DFT results

Calculations on AlFI_ads → AlI_ads + F_ads on aluminum-terminated Al₃Ti(110) with optB88-vdW//rev-vdW-DF2 (remark: this method puts whole depositions too far uphill) yield a surface reaction energy ΔE, each adsorbate in its own cell of 0.48 eV.